Formula & Space group & Case & Method & Remark & Highest spin magnetic moment among all atomic sites [Bohr magnetons] \\
\hline
K$_4$PbF$_6$ & R-3c & neutral potassium vacancy (VK) (8-fold site), calculated in a cell of 44 atoms & DFT-LDA & doubtful: the cell's symmetry or starting geometry may have kept it from a lower structure & 0.201 \\